Simulation summary

- Ru5Si3 (Pbam), spin-orbit: if heavy: isotropic Eliashberg theory in r2SCAN isotropic Eliashberg T_c 4.5 K
- Ta2Tc5Ge2 (P3m1, #156): isotropic Eliashberg theory in r2SCAN isotropic Eliashberg T_c 0.0 K
- ZrNbN (P4/nmm, #129): isotropic Eliashberg theory in r2SCAN isotropic Eliashberg T_c 2.1 K
- InSb2Te4 (R-3m, #166), spin-orbit: if heavy: Eliashberg theory (on r2SCAN's linear response, with PBEsol's spin-orbit correction) isotropic Eliashberg T_c 6.8 K, superconducting transition temperature from anisotropic Eliashberg theory in r2SCAN, including any correction for spin-orbit coupling 6.8 K, λ_ep 1.45, α²F-weighted log-average phonon energy from r2SCAN, including any correction for SOC 5.5 meV, electronic heat capacity coefficient calculated with r2SCAN, after any correction for spin-orbit interaction 17.28 mJ/(mol K²), clean-limit London penetration depth (r2SCAN, with any spin-orbit correction) 123 nm
- PaSn4 (P4/mmm, #123): isotropic Eliashberg theory in PBEsol isotropic Eliashberg T_c 0.0 K
- Ti3Nb2CN4 (P-3m1, #164): isotropic Eliashberg theory in r2SCAN isotropic Eliashberg T_c 2.9 K
- Zr3Hg (Pm-3n, #223), spin-orbit: if heavy: Eliashberg theory (on r2SCAN's linear response, with PBEsol's spin-orbit correction) isotropic Eliashberg T_c 0.0 K, superconducting transition temperature from anisotropic Eliashberg theory in r2SCAN, including any correction for spin-orbit coupling 0.0 K, λ_ep 0.33, α²F-weighted log-average phonon energy from r2SCAN, including any correction for SOC 14.7 meV, electronic heat capacity coefficient calculated with r2SCAN, after any correction for spin-orbit interaction 9.24 mJ/(mol K²), product λ⟨ω²⟩ of EPC constant and mean square phonon frequency in r2SCAN, with any SOC correction 88 meV²
- Y3C2 (P-3m1, #164): isotropic Eliashberg theory in r2SCAN isotropic Eliashberg T_c 0.0 K
- Ca2Tc6Zn7 (P31m, #157), spin-orbit: if heavy: isotropic Eliashberg theory in r2SCAN isotropic Eliashberg T_c 0.4 K
- CaY7N8 (Fm-3m, #225), spin-orbit: if heavy: isotropic Eliashberg theory in r2SCAN isotropic Eliashberg T_c 0.0 K
- In3S4 (Fd-3m, #227), spin-orbit: if heavy: isotropic Eliashberg theory in r2SCAN isotropic Eliashberg T_c 12.4 K
- Ba6O5 (P4/mmm, #123), spin-orbit: if heavy: isotropic Eliashberg theory in r2SCAN isotropic Eliashberg T_c 0.3 K
- Pd2PbBi4 (I4/mmm, #139): isotropic Eliashberg theory in PBEsol isotropic Eliashberg T_c 3.4 K
- ZrTa2C3 (Immm, #71): isotropic Eliashberg theory in r2SCAN isotropic Eliashberg T_c 6.7 K
- Ho4NiGa12 (Im-3m, #229): isotropic Eliashberg theory in r2SCAN isotropic Eliashberg T_c 0.0 K
- LuScNi4B4C2 (P4/mmm, #123), spin-orbit: if heavy: Eliashberg theory (on r2SCAN's linear response, with PBEsol's spin-orbit correction) isotropic Eliashberg T_c 19.3 K, superconducting transition temperature from anisotropic Eliashberg theory in r2SCAN, including any correction for spin-orbit coupling 22.6 K, λ_ep 1.16, α²F-weighted log-average phonon energy from r2SCAN, including any correction for SOC 22.7 meV, electronic heat capacity coefficient calculated with r2SCAN, after any correction for spin-orbit interaction 35.60 mJ/(mol K²), clean-limit London penetration depth (r2SCAN, with any spin-orbit correction) 64 nm
- Sc4Nb5C4N5 (P-3m1, #164): isotropic Eliashberg theory in PBEsol isotropic Eliashberg T_c 9.4 K
- ScTi4N5 (I4/m, #87): isotropic Eliashberg theory in PBEsol isotropic Eliashberg T_c 6.8 K
- Nb2RuB2 (P4/mnc, #128): isotropic Eliashberg theory in r2SCAN isotropic Eliashberg T_c 4.1 K
- hexagonal TaB2: isotropic Eliashberg theory in r2SCAN isotropic Eliashberg T_c 14.8 K
- V4CP3 (P6_3/mmc, #194): isotropic Eliashberg theory in PBEsol isotropic Eliashberg T_c 0.0 K
- Zr6N5 (I4/mmm): isotropic Eliashberg theory in r2SCAN isotropic Eliashberg T_c 20.7 K
- Y4Se3S (P4/mmm, #123), spin-orbit: if heavy: isotropic Eliashberg theory in r2SCAN isotropic Eliashberg T_c 6.1 K
- YAu2Al2 (P4/nmm, #129), spin-orbit: if heavy: Eliashberg theory (on r2SCAN's linear response, with PBEsol's spin-orbit correction) isotropic Eliashberg T_c 0.5 K, superconducting transition temperature from anisotropic Eliashberg theory in r2SCAN, including any correction for spin-orbit coupling 0.5 K, λ_ep 0.45, α²F-weighted log-average phonon energy from r2SCAN, including any correction for SOC 11.4 meV, electronic heat capacity coefficient calculated with r2SCAN, after any correction for spin-orbit interaction 6.99 mJ/(mol K²), clean-limit London penetration depth (r2SCAN, with any spin-orbit correction) 47 nm